## As1 I2 K1 Sr2 [P-6m2]
GW (G₀W₀@LDA) results
computed band-gap energy: 1.6 eV

## fluorite calcium fluoride, under uniaxial strain of +1% in the [001] direction, other dimensions fixed
GW (G₀W₀@PBE) results
computed band-gap energy: 10.3 eV
observed: unstrained CaF2 (Fm-3m): band gap 11.8 eV (indirect)

## Li2MoF6 [P42/mnm], on the lattice of Li2CrF6
DFT (PBEsol) results
computed band-gap energy: 0.0 eV

## C2 Mo1 Ti1 [R-3m], 9 GPa
SCAN results
computed band-gap energy: 0.0 eV

## Ag1 As1 O3 [C2/c], strained +1.8% in shear between [100] and [010]
PBE0@PBE results
computed band-gap energy: 3.0 eV

## Br1 H5 Rb2 Sn2 [P4/mmm], 3 GPa
optB86b-vdW results
computed band-gap energy: 0.0 eV

## Ag1 Li1 O6 Ta2 [Cmmm], 4 GPa
GLLB-SC results
computed band-gap energy: 3.9 eV

## KNbO<sub>3</sub> (potassium niobium oxide) [R-3]
HSE06@PBE results
computed band-gap energy: 6.0 eV

## Ag1 Mg1 Si1 Zn1 [F-43m]
DFT (PBEsol) results
computed band-gap energy: 0.0 eV

## SiO<sub>2</sub> (silicon dioxide) [C2], strained +2.4% in shear between [100] and [010]
DFT (PBEsol) results
computed band-gap energy: 5.7 eV
observed: unstrained SiO2 (phase not stated): band gap 9.0 eV (indirect)

## ordered Si<sub>0.5</sub>Ge<sub>0.5</sub> [P3m1], 3 GPa
GW (G₀W₀@PBEsol) results
computed band-gap energy: 0.8 eV
observed: Si0.5Ge0.5 (alloy, amorphous): optical gap 1.45 eV (film, hydrogenated a-Si,Ge:H, about 50 at.% Ge, glow discharge, Tauc plot)

## Nb4CN3 [P3m1], -1.5% biaxial strain in the (0001) plane
DFT (PBE) results
computed band-gap energy: 0.0 eV